r²SCAN+rVV10 predicts that an α-In2Se3-type monolayer of Al2SSe2 (S-Al-Se-Al-Se from the bottom) (the polar form is the one with its fourfold metal below, in a form with sixfold metals and the middle anion off-centre, on its own relaxed lattice) (remark: not checked against measurements) has a total energy minus that of the polar structure of 83.60 meV per 5-atom cell.

PBEsol on r²SCAN+rVV10 geometries gives a free-standing α-Al2O3(10-10) slab (corundum, R-3c) with 12 cation layers (indexed on a 4.8 × 4.8 × 13.0 Å cell, with 2 × (O replaced by 2 F) on each face per 62 Å² cell) (remark: not checked against measurements) an absolute vacuum-level difference between the two surfaces of 0.00 eV.

PBEsol predicts that the band of the In-N stretch of N bonded to two C and In (mixed with the skeletal bend at N bonded to two C and In; one mode per cell) at the reacting site after the step SiMe3(NMe2) → SiMe3* + NMe2* on uncovered InAs(110) (1.6 nm² cell) (remark: the product may have lower forms) has a mean internuclear distance r of the bonds taking part in the stretch of 2.087 angstrom.

RPBE//rev-vdW-DF2 gives adsorbed NiCl2 on Ni(111) (remark: the same calculation in rev-vdW-DF2 missed its lab check on binding energies) a ΔG_ads (harmonic approximation, 200 °C, 10 Pa) of -0.57 eV, a ΔG_ads (harmonic approximation, 300 °C, 10 Pa) of -0.31 eV and a ΔG_ads (harmonic approximation, 400 °C, 10 Pa) of -0.06 eV.

ωB97M-V//ωB97X-D3(BJ) predicts that the reactant complex of the gas-phase protolysis Al(C2H5)3 + CH3C(O)OH → Al(CH3C(O)O)(C2H5)2 + C2H6 (singlet) (remark: not checked against measurements) has a relative enthalpy at 298 K (vs. separated reactants) of -92.9 kJ/mol.

r²SCAN ΔSCF on r²SCAN+rVV10 geometries gives a Co atom (in C11H10Co2O5; bonded to 5 C and Co) of the adsorbed product of the step CCTBA → CO* + C11H10Co2O5* (CCTBA dissociates at its Co-C bond) on bare TiN(100) (coverage 0.86 per nm²) (remark: its lab check passed, but had no case like this; its calibration, in a metal, may not carry over; the product may have lower forms; a charge-transfer final state, so the main line may lie higher; less sure for a transition metal in a compound) a Co 2p3/2 core-level binding energy relative to EF (calibrated against one experimental peak) of 780.22 eV.

HSE06 gives the arsenic vacancy near the interface between Al2O3 and In-terminated InAs(001) (2.0 Å into the InAs from interface 1, the upper cation-terminated (001) face of InAs against Al2O3, at a site bonded to 4 In) (remark: one site in one model; the defect moves or rebonds away from this site) a total spin magnetic moment (q = +2) of 1 μB, a d(In–In), shortest across the vacancy in the +2 charge state of 3.33 angstrom and a largest Hirshfeld-projected spin on any one atom, an In atom, charge state +2 of 0.24 μB.

r²SCAN ΔSCF gives an In atom (neighbours O at 2.05, 2.11, 2.11, 2.13 and 2.28 Å; nearest metal Ga at 2.84 Å; 2.27 Å from the defect) at an O vacancy (charge +2; the missing O was bonded to 1 In, 2 Ga and 1 Zn; nearest metals In at 2.3 Å, Ga at 2.3 Å, Ga at 2.4 Å, Zn at 2.9 Å and Ga at 3.0 Å) in amorphous oxide with a metal composition of In:Ga:Zn = 3:2:1 (remark: not checked against measurements; a learned potential made the glass; without the cell's charged background, about 0.2 eV higher per unit of positive charge) a ΔEB(In 3d) with respect to the pristine-film In average of 0.50 eV.

HSE06 on r²SCAN geometries gives an O atom (bonded to 3 In and 1 Zn; 2.70 Å from the defect) at interstitial H (charge -1; as H on metal; nearest metals Zn at 1.8 Å, In at 2.0 Å, In at 2.1 Å, Zn at 2.9 Å and Zn at 2.9 Å) in amorphous ternary oxide containing indium and zinc in a mole ratio of 1 to 2 (remark: such values missed their lab check; a learned potential made the glass; usually not the lowest form at this charge; includes a lasting rearrangement of the glass) a ¹⁷O QCC (C_Q) of 3.11 MHz.

rev-vdW-DF2 predicts that CHC on η2-CuAl(001) with mixed Al/Cu termination (cell axes ordered b < c < a) has a minimum adsorbate–surface C–Al distance of 2.00 angstrom, a carbon–carbon bond length in the adsorbate of 1.25 angstrom and an intramolecular C–H bond length of the adsorbed species of 1.08 angstrom.

HSE06 gives Zn_Al–Ti_Al in wurtzite aluminum nitride [P6_3mc] (charge +1, spin 1/2, about Cs symmetry, nucleus: Zn with 4 N at 1.95 to 2.21 Å, part of the defect, 2.21 Å from the atom with the most spin) (remark: the isotropic part lacks core polarization) an isotropic hyperfine coupling constant of ⁶⁷Zn of -57.3 MHz and a ⁶⁷Zn dipolar hyperfine coupling T (A∥ = a_iso + 2T) of 8.79 MHz.

r2SCAN gives a Ga atom (bonded to 5 O; 3.59 Å from the defect) at an O vacancy (charge +2; the missing O was bonded to 1 In, 1 Ga and 1 Zn; nearest metals Ga at 2.4 Å, In at 2.5 Å, Zn at 2.6 Å, Ga at 2.8 Å and Zn at 3.3 Å) in InGaZnO4 (amorphous, low density, 5.24 g/cm³) (remark: such values missed their lab check; a learned potential made the glass) a ⁷¹Ga QCC (C_Q) of -18.7 MHz and a quadrupolar asymmetry parameter ηQ of 0.52.